Computed values

1. YSc2InN4 in I-4m2: PBE (remark: without LO-TO splitting) highest-frequency Γ mode without LO–TO splitting 493 cm-1